rev-vdW-DF2 gives Co3InSnS2 in R-3m, #166 (-1.5% biaxial strain in the (11-20) plane) a strain energy of 5.053 meV per atom and an average in-plane stress (tensile positive) of -3.449 GPa. EAM (force field) gives NiAgAl3 in P3m1, #156 (+2.4% biaxial strain in the (0001) plane) (remark: doubtful: it relaxed to a cell whose proportions differ from the given one's by over 8%) a strain energy of 2.092 meV per atom and an average in-plane stress (tensile positive) of 0.635 GPa. Tersoff (force field) gives 14H-SiC in P3m1, #156 (+1.6% biaxial strain in the (0001) plane, other dimensions held) a strain energy of 9.605 meV per atom and an average in-plane stress (tensile positive) of 9.204 GPa. PET-MAD-S 1.6 (machine-learned potential) predicts that CuAlGeSe4 in I-4, #82 (+2% biaxial strain in the (100) plane, other dimensions held) has a strain energy of 5.508 meV per atom and an average in-plane stress (tensile positive) of 1.806 GPa. DFT (LDA) gives Cd2ZnCl6 in C2/m, #12 (-0.8% biaxial strain in the (010) plane) a strain energy of 0.515 meV per atom and an average in-plane stress (tensile positive) of -0.486 GPa. DFT-PBE predicts that AgAlSeTe in Cc (-3.6% biaxial strain in the (001) plane, other dimensions held) has a strain energy of 25.82 meV per atom and an average in-plane stress (tensile positive) of -4.405 GPa. PBEsol+D4 gives InGa2As3 in P3m1, #156 (-0.8% biaxial strain in the (10-10) plane) a strain energy of 1.201 meV per atom and an average in-plane stress (tensile positive) of -1.032 GPa. MACE-MPA-0 (machine-learned potential) predicts that ScGaN2 in P3m1 (+4.5% biaxial strain in the (11-20) plane) has a strain energy of 32.28 meV per atom and an average in-plane stress (tensile positive) of 8.827 GPa. DFT-PBEsol gives an isolated sheet of WVSe2Te2 (+6% uniaxial strain along a shortest lattice vector) (remark: doubtful) a strain energy of 17.10 meV per atom. PET-MAD-S 1.6 (machine-learned potential) predicts that zinc-blende AlAs (+3% uniaxial strain along [001]) has a strain energy of 4.810 meV per atom and a longitudinal stress in uniaxial tension (+) or compression (−) of 2.280 GPa. DFT-PBE gives K2AgAlCl6 in Fm-3m, #225 (+1.6% biaxial strain in the (001) plane, other dimensions held) a strain energy of 2.437 meV per atom and an average in-plane stress (tensile positive) of 0.876 GPa. MACE-MPA-0 (machine-learned potential) gives Pb5Se2Te3 in C2/m, #12 (-0.5% biaxial strain in the (001) plane) a strain energy of 0.405 meV per atom and an average in-plane stress (tensile positive) of -0.391 GPa.